DFT results

When holes in CuZn3InS5 (P1) is calculated with r2SCAN with spin–orbit coupling (remark: The undoped crystal's own electrons and holes change the coefficient by 10 μV/K or more up to 10¹⁸ per cm³ at 900 K, and the second set's often at heavier doping and lower temperature too. Those values hang on the gap, and on giving electrons and holes the same relaxation time. r2SCAN usually makes a gap too narrow. HSE06 gives these bands a gap of 2.18 eV), the Seebeck coefficient at 900 K and a carrier concentration of 1e+18 cm⁻³ is 737 μV/K, the Seebeck coefficient at 900 K and a carrier concentration of 1e+19 cm⁻³ is 552 μV/K, the Seebeck coefficient at 900 K and a carrier concentration of 1e+20 cm⁻³ is 355 μV/K and the Seebeck coefficient at 900 K and a carrier concentration of 1e+21 cm⁻³ is 166 μV/K.

We ran r2SCAN on YCd3 (Fm-3m) and found that its superconducting critical temperature Tc at μ* = 0.10 is 0.10 K and its superconducting critical temperature Tc at μ* = 0.16 is 0.00 K.

We ran r2SCAN on Na3NpO4 (Fmmm) and found that its average phonon frequency of the Na atoms is 207 cm-1, its average phonon frequency of the Np atoms is 147 cm-1 and its average phonon frequency of the O atoms is 364 cm-1.

We ran r2SCAN on Te 3d core-level photoemission in stannite-type Cu2ZnSiTe4 (reference: NiTe2, in space group 164) and found that its electron binding energy with the valence band edge Ev taken as zero is 573.15 eV, its core-level shift is 0.53 eV, its initial-state shift is -0.34 eV and its core-hole screening contribution to the binding energy shift is 0.87 eV.